Ag6Se2S (C2/c) was studied in r²SCAN, where its average QTAIM charge of Ag equals 0.28 e, its average QTAIM charge of Se equals -0.49 e and its average QTAIM charge of S equals -0.67 e.